Calculations on Mg<sub>3</sub>ZnO<sub>4</sub> (Cmmm, no. 65) (under uniaxial strain of -2.4% in the [010] direction) with WC (remark: doubtful) yield a hole conductivity effective mass (directional harmonic mean) of 1.291 m₀.